Computed values

Task: estimate the HSE06-D3(BJ)//r²SCAN+rVV10 with a CCSD(T) cluster correction result for the reaction O-AlMe2* + H2 → O-AlHMe* + CH4 (co-reactant's ligand exchange; following O-H* + AlMe3 → O-AlMe2* + CH4; the grafted Al is bonded to one O and one OH of the surface) on SiO2(101) (α-cristobalite, 4.9 single silanols/nm²) (in-plane supercell area of 1.63 nm²) (remark: not checked against measurements; includes a rearrangement after desorption).
Answer: volatile by-product desorption energy -0.53 eV